amorphous In-Ga-Zn-O (In:Ga:Zn = 1:3:6), O atom (bonded to 2 Ga and 1 Zn at 1.81 to 2.04 Å), quenched, defect-free, sample ID 7 | r²SCAN (remark: such values missed their lab check; a learned potential made the glass; the sign means little, as η is near 1) | quadrupole coupling C_Q of ¹⁷O 4.47 MHz | field-gradient asymmetry η 0.90
amorphous In-Ga-Zn-O (In:Ga:Zn = 4:1:1), O atom (bonded to 3 In and 1 Ga; to 4 In and 1 Ga without the defect; 2.62 Å from the defect) at interstitial H (charge +1; as a hydroxyl; nearest metals Ga at 2.7 Å, In at 2.7 Å, In at 2.8 Å, In at 2.9 Å and In at 3.0 Å) | LAK on r²SCAN geometries (remark: such values missed their lab check; a learned potential made the glass; includes a lasting rearrangement of the glass) | quadrupole coupling C_Q of ¹⁷O 2.34 MHz